Computed values

Task: estimate the r2SCAN result for La3Ni3Au3Sn5Sb (P2) (far pair).
Answer: shortest Sb–Sb distance 6.299 Å